Calculated properties

r2SCAN molecular dynamics run on pristine ruthenium (101̄0) surface, recoil ejection of Ru from the surface, outermost Ru with 8 Ru–Ru bonds to the surface, kicked 50° from the outward normal at a random open azimuth, 0.92 nm² cell, 0 K (remark: not checked against measurements; r2SCAN probably overstates the slab's magnetism) finished: outward kinetic energy left to the Ru once it has escaped (estimated after a recoil of 17.2 eV) = 0.30 eV
transition-state theory on r2SCAN+rVV10 with PBEsol's prefactor run on a single Pt adatom at a close-packed step of Ta(110) (remark: this method missed its lab check on barriers; the program warned about an electronic state; the slab's magnetism may be an artefact) finished: rate per path of descending the step by a hop (25 °C) = 7.6e-09 s⁻¹, rate per path of descending the step by a hop (100 °C) = 8.7e-05 s⁻¹, rate per path of descending the step by a hop (250 °C) = 3.7 s⁻¹, rate per path of descending the step by a hop (400 °C) = 1300 s⁻¹
r2SCAN meta-GGA run on a-Ga-Zn-O (cation ratio Ga:Zn = 5:1), O atom (bonded to 1 Ga and 2 Zn; 3.95 Å from the defect) at an O vacancy (charge 0; the missing O was bonded to 3 Ga; nearest metals Ga at 1.5 Å, Ga at 1.6 Å, Ga at 2.8 Å, Ga at 3.1 Å and Ga at 3.7 Å) (remark: not checked against measurements; a learned potential made the glass; with the core hole its sign may differ) finished: initial-state O 1s binding-energy shift (relative to its element's mean in the defect-free film) = -0.27 eV, initial-state O 1s binding-energy shift (relative to the same atom without the defect) = 0.01 eV
rev-vdW-DF2 run on the reaction Al(CH3CH(CH2)CH3)Cl2* → Al(CH3CH(CH2)CH3)Cl* + Cl* on Al-terminated Ni2Al3(10-11) finished: Al-Cl distance in the transition state (breaking bond) = 3.43 Å, magnitude of the transition state's imaginary frequency (rigid slab) = 58 cm-1, net Bader charge on the adsorbate in the transition state = -1.49 e, zero-point correction to the forward barrier = -0.02 eV